We ran r2SCAN+rVV10 with HSE06 band edges on hexagonal MoTe2(0001) grown on rhombohedral MgPdF6(0001) and found that its VBO (MoTe2 − MgPdF6) is 3.19 eV and its CBO (MoTe2 − MgPdF6) is 0.158 eV.

We ran r2SCAN+rVV10 with HSE06 band edges on tetragonal Ba2SnO4(001) grown on half-Heusler NbFeSb(100) and found that its VBO (Ba2SnO4 − NbFeSb) is -2.54 eV and its CBO (Ba2SnO4 − NbFeSb) is 0.628 eV.

We ran r2SCAN+rVV10 with HSE06 band edges on trigonal MgI2(0001) grown on hexagonal CdS(11-20), lattice match 3 and found that its VBO (MgI2 − CdS) is -0.132 eV and its CBO (MgI2 − CdS) is 1.82 eV.

We ran r2SCAN+rVV10 with HSE06 band edges on cubic AlSb(110) grown on cubic ScNiSb(110) and found that its VBO (AlSb − ScNiSb) is -0.868 eV and its CBO (AlSb − ScNiSb) is 0.326 eV.